Task: estimate the HSE06 result for Ir2NiCuAl4 (space group Cmmm).
Answer: computed energy gap 0.0 eV

Q: What does HSE06 give for Y6P3TeSe2 (space group C2/m)?
A: The frequency of the lowest Γ-point optical mode (negative values denote imaginary frequencies) is 94.56 cm⁻¹.